{"formula": "K2Sr2NF3", "sg": "R-3m", "xc": "r2SCAN+rVV10", "magnetization M [μB/atom]": 0.00}
{"formula": "O6SbTiTm", "sg": "P312, trigonal", "xc": "DFT (r2SCAN)", "ΔEf [eV atom⁻¹]": -2.86}
{"formula": "Co9Ni", "sg": "P-3m1, trigonal", "xc": "DFT (r2SCAN)", "magnetization M [μB/atom]": 1.71}
{"formula": "AsFeMg", "sg": "Pnma, orthorhombic", "xc": "DFT (r2SCAN)", "volume [Å³ per atom]": 16.1}
{"formula": "AuGaLi2", "sg": "F-43m, cubic", "xc": "DFT-PBE", "ΔEf [eV atom⁻¹]": -0.52}
{"formula": "FeVF6", "sg": "P21/c", "case": "element: V", "xc": "PBEsol+U+V (U and V by linear response)", "largest magnetic moment on any atom calculated with PBEsol+U+V [Bohr magnetons]": 4.01}
{"formula": "Rh6SrTl4", "sg": "P-6m2, hexagonal", "xc": "DFT (r2SCAN)", "magnetization M [μB/atom]": 0.00}
{"formula": "AsPd2Zn", "sg": "Cmcm, orthorhombic", "xc": "DFT (r2SCAN)", "density [g/cc]": 9.37, "formation energy with respect to competing phases [meV per atom]": 95, "cohesive energy [eV atom⁻¹]": 3.52, "density of states at the Fermi level [per eV per atom]": 0.37}
{"formula": "Al3BiO6", "sg": "P-3, trigonal", "xc": "r2SCAN+rVV10", "ΔEf [eV atom⁻¹]": -2.80}
{"formula": "CaIr3Sr2", "sg": "P6_3/mmc, hexagonal", "xc": "DFT (r2SCAN)", "B0 [GPa]": 90}
{"formula": "AlTe2Tl", "sg": "I-42d, tetragonal", "xc": "r2SCAN+rVV10", "density [g/cc]": 6.00, "formation energy with respect to competing phases [meV per atom]": 84, "cohesive energy [eV atom⁻¹]": 3.24}
{"formula": "CuGaTb", "sg": "Pnma, orthorhombic", "xc": "DFT-PBE", "volume [Å³ per atom]": 19.3}
{"formula": "Al3Be28C14N3", "sg": "Imm2, orthorhombic", "xc": "DFT (r2SCAN)", "calculated bandgap [eV]": 1.09}
{"formula": "NdBi2AuO4", "sg": "P4/mmm", "xc": "hybrid DFT (HSE06)", "remark": "4f levels left out", "calculated bandgap [eV]": 1.22}
{"formula": "B2Na", "sg": "P6/mmm, hexagonal", "xc": "DFT-PBE", "ΔEf [eV atom⁻¹]": 0.31}
{"formula": "BaO4Sb2", "sg": "Pbcn, orthorhombic", "xc": "r2SCAN+rVV10", "density [g/cc]": 6.05}
{"formula": "L12 Co3Ta", "xc": "DFT-PBE", "modulus of rigidity (G) [GPa]": 141.3, "modulus of elasticity in tension [GPa]": 356}
{"formula": "ordered Gd3Mg0.5Zn0.5Al", "sg": "Cmm2, orthorhombic", "xc": "DFT-PBE", "magnetization M [μB/atom]": 4.77}
{"formula": "BaThTa2O8", "sg": "I-4", "xc": "DFT (r2SCAN)", "volume [Å³ per atom]": 14.7}
{"formula": "CF2Sc2", "sg": "P-3m1, trigonal", "xc": "r2SCAN+rVV10", "density [g/cc]": 3.82, "formation energy with respect to competing phases [meV per atom]": -68, "cohesive energy [eV atom⁻¹]": 6.31}
{"formula": "SrCaMnN3", "sg": "Cc", "xc": "DFT (r2SCAN)", "magnetization M [μB/atom]": 0.00}
{"formula": "lead carbonate (PbCO3)", "sg": "P2_13, cubic", "xc": "DFT (r2SCAN)", "density [g/cc]": 4.97, "formation energy with respect to competing phases [meV per atom]": 49, "cohesive energy [eV atom⁻¹]": 5.24, "experimental value": "PbCO3 (Pnma): cohesive energy = 2358.3 kJ/mol (298.15 K, atomisation enthalpy at 298 K); PbCO3 (cerussite, Pnma): density = 6.6 g/cm³ (specific gravity)"}
{"formula": "MnNiPt", "sg": "Pmma, orthorhombic", "xc": "DFT-PBE", "density [g/cc]": 12.78, "formation energy with respect to competing phases [meV per atom]": 40, "cohesive energy [eV atom⁻¹]": 5.01, "density of states at the Fermi level [per eV per atom]": 0.84}
{"formula": "FeO5PRu", "sg": "C2/c, monoclinic", "xc": "r2SCAN+U", "volume [Å³ per atom]": 11.3}